First-principles data

hydroxylated m-HfO2(-111) surface with terminal OH, bridging OH and H2O coverages of 2.3, 2.3 and 2.3 nm⁻², O atom (bonded to C, and to Hf of the surface) of intact adsorbed acetic acid, coverage 0.76 per nm²; HSE06 ΔSCF on r2SCAN+rVV10 geometries (remark: not checked against measurements; at best metastable, as a reacted form is lower); O 1s core-electron binding energy shift (ΔCEBE) relative to O bound to C in an isolated AcOH molecule: -0.75 eV